Simulation summary

Calculations on 14H-SiC [P3m1] with r²SCAN yield an ordinary refractive index of 2.562 and a refractive index for light polarized along the c axis of 2.596. As measured, SiC (phase not stated) has a refractive index of 2.654 (single crystal, at 589 nm, in the basal plane, 298 K) and a refractive index of 2.697 (single crystal, at 589 nm, along c, 298 K).